Formula & Symmetry & Case & Functional & Remark & Result \\
\hline
isolated Cu adatom on a pseudomorphic Pd monolayer on Ru(0001) & - & - & r2SCAN+rVV10 & the added element's arrangement is assumed & d$_{min}$(adatom–Pd) at the lowest-energy adsorption site 2.47 Å; z$_{ad}$ − z$_{top}$(clean) at the lowest-energy site 1.90 Å; QTAIM (Bader) charge at the minimum-energy site 0.22 e; absolute Hirshfeld spin moment of the adatom at its most stable site 0.00 Bohr magnetons; relative energy of the hcp site with respect to the fcc site 0.003 eV \\
CH$_3$C(CH)CH$_2$* → CH$_3$C(CH)CH* + H* on the N-terminated ε-TaN(10$\bar{1}$1) surface & - & - & r2SCAN+rVV10//rev-vdW-DF2 & the same calculation in rev-vdW-DF2 missed its lab check & energy barrier for the surface reaction from the adsorbed initial state 0.68 eV \\
amorphous InGaZnO4 & - & O atom (bonded to 2 In and 1 Ga; 3.80 Å from the defect) at an O vacancy holding two H (charge +2; as one H on metal and a hydroxyl; the missing O was bonded to 3 In and 1 Zn; nearest metals In at 1.8 Å, Zn at 2.0 Å, In at 2.4 Å, In at 2.6 Å and Ga at 3.5 Å) & HSE06 on r2SCAN geometries & such values missed their lab check; a learned potential made the glass; includes a lasting rearrangement of the glass & C_Q(¹⁷O) 5.00 MHz \\
gas-phase electron-impact dissociative ionization TaHCl$_4$ + e⁻ → H⁺ + TaCl$_4$ + 2e⁻ & - & - & ωB97M-V//ωB97X-D3(BJ) & not checked against measurements & minimum energy thermochemically required for the reaction at 0 K 15.84 eV \\
(0001) face of wurtzite-structure ZnO after hydroxylation, carrying 5.6 OH bridges per nm² & - & surface Zn atom (bonded to 4 O; 1.2 Å below the adsorbate-free surface's top heavy atom; one of 3 alike) beside reacted SiCl4 (split into Cl3Si (on O) and Cl (on Zn)), surface coverage 0.92 nm⁻² & PBEsol ΔSCF on r2SCAN+rVV10 geometries & its lab check passed, but had no case like this; the slab has an unscreened polarization field; the slab's own field lowers the top's lines by roughly 0.2 eV against the substrate's; other products may be lower & zinc 2p3/2 core-electron binding energy shift (ΔCEBE) from the same level in the substrate 0.46 eV \\
non-crystalline HfO$_2$ with 6.7 surface OH groups per square nanometer & - & reaction O-H* + MoO2Cl2 → O-MoO2Cl* + HCl at a full inhibitor layer of butanethiol (bound by BuSH + OH* → C4H9S* + H2O; 3.3 per nm²), less one molecule per cell,, 1.19 nm² slab cell, gas phase at 10 Pa & transition-state theory on ωB97M-V//r2SCAN+rVV10 & not checked against measurements; one patch of a glass that a learned potential made; with estimated vibrations & log₁₀ of the net reaction rate per surface site (s⁻¹) at 250 °C, side reactions ignored 4.2; log₁₀ of the net reaction rate per surface site (s⁻¹) at 400 °C, side reactions ignored 3.8; log₁₀ of the net reaction rate per surface site (s⁻¹) at 550 °C, side reactions ignored 3.0 \\
zinc-blende GaAs & F-43m & interstitial F, charge -1, no free-carrier scattering, 1e20 defects/cm³ & PBEsol (partly with r2SCAN force constants) + T-matrix and Boltzmann transport & the same calculation in r2SCAN missed its lab check on dopants that give free carriers; the defect's scattering is probably a little low & average inverse relaxation time for phonon-defect scattering at 0.5 THz 0.053 ns⁻¹; average inverse relaxation time for phonon-defect scattering at 1 THz 5.9 ns⁻¹; average inverse relaxation time for phonon-defect scattering at 1.5 THz 21 ns⁻¹; average inverse relaxation time for phonon-defect scattering at 2 THz 46 ns⁻¹; average inverse relaxation time for phonon-defect scattering at 3 THz 30 ns⁻¹; average inverse relaxation time for phonon-defect scattering at 4 THz 12 ns⁻¹ \\
otherwise H-covered 4H-SiC(000-1) & - & reaction H(g) + SiH2Cl* → SiH2* + HCl(g) (abstraction by a radical) at a surface C atom, a neighbouring C bears H, 0.98 nm² cell & r2SCAN+rVV10 & not checked against measurements & pre-reaction adsorption energy (negative = energetically favorable) -0.09 eV; final-state energy with the by-product desorbed, referenced to the isolated reactants 0.18 eV; ΔE (separated reactants → adsorbed products, before desorption) 0.03 eV; energy required to desorb the gaseous product 0.15 eV \\
dissociation of adsorbed Rh(C$_2$H$_4$) into adsorbed Rh and adsorbed C$_2$H$_4$ on the mixed Al/Rh-terminated RhAl(110) surface & - & - & harmonic transition-state theory on r2SCAN+rVV10//rev-vdW-DF2 & the same calculation in rev-vdW-DF2 missed its lab check on barriers & log10 of the forward rate constant in s⁻¹ at 200 °C 5.6; log10 of the forward rate constant in s⁻¹ at 300 °C 6.7; log10 of the forward rate constant in s⁻¹ at 400 °C 7.5; log10 of the site-normalized backward rate constant in s⁻¹ at unit coverages, 300 °C 9.7 \\
amorphous In-Zn mixed oxide with a molar In-to-Zn ratio of 1:3 & - & O atom (bonded to 1 In and 3 Zn; 3.19 Å from the defect) at an O vacancy holding one H (charge +1; as H on metal; the missing O was bonded to 2 In and 2 Zn; nearest metals In at 2.1 Å, Zn at 2.2 Å, In at 2.5 Å, Zn at 2.7 Å and Zn at 2.7 Å) & DFT-r2SCAN & not checked against measurements; a learned potential made the glass; without the cell's charged background, about 0.2 eV higher per unit of positive charge; with the core hole its sign may differ & initial-state O 1s core-level binding energy shift relative to the O average in the defect-free film 0.49 eV; ΔE$_B$(O 1s, initial state) with respect to the same site in the defect-free cell 0.14 eV \\
CO(ads) → C(ads) + O(ads) on Rh(211) & - & - & RPBE//rev-vdW-DF2 & not checked against measurements & energy of reaction with all species adsorbed separately 0.75 eV \\
otherwise clean Si$_{0.5}$Ge$_{0.5}$(001)-(2×1) coherently strained to Si (−2.0% strain) & - & reaction BH* → B* + H* (decomposition of an adsorbed fragment; the group's H moves to a surface Si atom that is two bonds from its site) bridging the two atoms of one dimer (Si and Si), A = 2.36 nm² per surface cell & HSE06-D3(BJ)//r2SCAN+rVV10 & not checked against measurements; one random arrangement of the alloy & reaction energy (ΔE$_{rxn}$) 0.66 eV; reaction energy for forming the product at the most favorable site found 0.55 eV \\
pristine Si(001)(2×1) & - & band of the twist of SiH2 bonded to two Ge (one mode per cell) at the reacting site after the step SiH2(g) → SiH2* (at neighbouring atoms of two dimers in one row (bare Ge and bare Ge)), in-plane cell area of 2.4 nm² & DFT-PBEsol & the product may have lower forms & band position (harmonic approximation) 538 cm^-1 \\
Al3Zr & I4/mmm & Zr on Al's site paired with one Al vacancy, D023 structure & PBEsol + transition-state theory with r2SCAN vibrations & the same calculation in r2SCAN missed its lab check on diffusion in compounds; may not be converged with the cell's size & log10 of the defect diffusion coefficient along the c axis in cm²/s at 300 °C -20.9 \\
Sc-substituted polar orthorhombic Hf$_{0.5}$Zr$_{0.5}$O$_2$ with Sc on 6.25% of cation sites and 1.56% of the O sites vacant to compensate it & - & (001) film, ε$_{xx}$ = ε$_{yy}$ = +3%, single SQS cell (Hf$_{15}$Zr$_{15}$Sc$_2$O$_{63}$) & r2SCAN+rVV10 & - & Z*(Sc), mean 3.92 e; Z*(Hf), mean 5.21 e; Z*(Zr), mean 5.29 e; Z*(O), mean -2.62 e \\
pristine MgO(100) & - & etch step Cl2(g) → Cl (on 1 Mg) + Cl (on 1 O) (Cl2 breaking its Cl-Cl bond), simulation cell of 1.41 nm² & r2SCAN+rVV10 & - & μ$_⊥$(products adsorbed) − μ$_⊥$(initial surface) per cell, positive toward the vacuum -0.93 e Å \\
a Si vacancy near the interface of pseudomorphic Si0.5Ge0.5 on Si(001) & - & 0.7 Å into the Si from interface 1, at a site bonded to 1 Ge + 3 Si & HISS & one site in one model; one charge is only metastable; a nearby site is lower; a lower state of another sort isn't counted; the same calculation in HSE06 missed its lab check & +1/0 CTL relative to the Si$_{0.5}$Ge$_{0.5}$ VBM -0.07 eV \\
hydrogen interstitial in a-In$_2$O$_3$ & - & realization no. 3 of the 180-atom cell & HSE06 (relaxed in HSE06) + transition-state theory with r2SCAN prefactors & a learned potential made the glass; the activation energy is too high, to judge by measurements & log10 of the defect diffusion coefficient in cm²/s for charge state +1 at 100 °C -18.5; log10 of the defect diffusion coefficient in cm²/s for charge state +1 at 200 °C -15.0; log10 of the defect diffusion coefficient in cm²/s for charge state +1 at 300 °C -12.6; log10 of the defect diffusion coefficient in cm²/s for charge state +1 at 400 °C -11.0 \\
a-In–Ga–Zn–O with cation ratio In:Ga:Zn = 2:1:2 & - & In atom (bonded to 5 O at 2.08 to 2.15 Å), non-defective cell, melt-quench realization 1 & DFT-r2SCAN & such values missed their lab check, which had only other elements; a learned potential made the glass & ¹¹⁵In NQCC (C_Q) 277 MHz; electric-field-gradient (EFG) asymmetry η 0.05 \\
methylated a-SiO$_2$ (SiOCH model) with 2.8 Si-CH$_3$ and 1.4 OH per nm² & - & reaction O-H* + Ru(EtCp)(dmpd) → O-Ru(dmpd)* + EtCpH (Ru(EtCp)(dmpd) = (2,4-dimethylpentadienyl)(ethylcyclopentadienyl)ruthenium), A = 1.45 nm² per cell & ωB97M-V//r2SCAN+rVV10 & not checked against measurements; one patch of a glass that a learned potential made; the slab may have a lower form & reaction energy with the products still adsorbed, referenced to the separated reactants 0.49 eV; ΔE$_r$ for non-interacting reactants going to non-interacting products 1.97 eV; gaseous product desorption energy 1.48 eV \\
isolated system of one neutral cobalt atom and one neutral mercury atom & - & zero of energy at infinitely separated atoms, lowest electronic state obtained & scalar-relativistic ωB97M-V & not checked against measurements & energy relative to the separated atoms at R = 1.4 Å 32.92 eV; energy relative to the separated atoms at R = 1.5 Å 21.92 eV; energy relative to the separated atoms at R = 1.6 Å 14.34 eV; energy relative to the separated atoms at R = 1.8 Å 6.099 eV; energy relative to the separated atoms at R = 2 Å 2.400 eV; energy relative to the separated atoms at R = 2.2 Å 0.873 eV \\
Al_Ni substitutional defect at the Σ9 (221)[1$\bar{1}$0] symmetric tilt GB in NiAl (CsCl type) & - & on an Ni site 2.8 Å from the boundary plane, one antisite atom per 0.74 nm² & DFT-r2SCAN & not checked against measurements & E$_{seg}$ relative to a substitutional site in bulk NiAl (negative if bound) -0.69 eV \\
the reaction Si2H6* → 2 SiH3* on Mo(110) precovered with 8.9 Cl per nm² & - & 1.12 nm² cell & optB88-vdW//rev-vdW-DF2 & not checked against measurements; an adsorbed state may be short-lived; the layer rearranges into a higher form than its reference, and a lower one may exist & energy of reaction with all species adsorbed separately 0.95 eV \\
product adduct of the vapor-phase abstraction step TaCl$_5$ + SiCl$_3$ → TaCl$_4$ + SiCl$_4$ & - & total electron spin 1/2 & ωB97M-V//ωB97X-D3(BJ) & not checked against measurements; strong spin-orbit coupling is left out & 298 K enthalpy referenced to the isolated reactants -111.8 kJ mol⁻¹ \\